formula & symmetry & case & theory & remark & result \\
\hline
Cu3Au-type Pt3Mn & - & niobium-on-platinum substitution, 1/24 substitution & GGA-PBEsol & doubtful & net spin magnetic moment per cell 32.59 Bohr magnetons \\
Bi4Mg2SrBa & I4mm, No. 107 & lead-on-bismuth substitution (site 2 of 3), 1/20 substitution & GGA-PBEsol & doubtful: the moment doesn't fit the electron count, so bands are partly filled on this k-mesh & net spin magnetic moment per cell 0.881 Bohr magnetons; highest spin moment of any atom 0.040 Bohr magnetons \\
NbBiBa2O6 & C2/m, No. 12 & (010) slab, 9.0 Å thick & HISS & - & IP 5.11 eV \\
AlNb4GeC2 & P-6m2, No. 187 & - & GGA-PBEsol & - & C33 282.0 GPa; C44 159.3 GPa; Poisson's ratio (Hill) 0.265 \\
Al5Cu & P4/mmm, No. 123 & silicon-on-aluminum substitution (site 1 of 3), 1/20 substitution & DFT-LDA & - & density of states within about 0.4 eV of the Fermi energy 0.362 states/eV per atom \\
SnRa2 & Fm-3m, No. 225 & (111) slab, 19.6 Å thick & WC & - & density of states within about 0.2 eV of the Fermi energy 0.506 states/eV per atom \\
RuNb7 & I4/mmm, No. 139 & (100) slab, 9.1 Å thick & r²SCAN & - & surface energy γ 2.39 J/m^2 \\
ZrTe2 (zirconium ditelluride) & C2/m, No. 12 & (010) slab, 5.8 Å thick & optB88-vdW & - & work function φ 4.69 eV \\